We ran LDA on zirconium diselenide (ZrSe$_{2}$) (space group P-3m1, No. 164) and found that its atomic volume is 24 A^3/atom.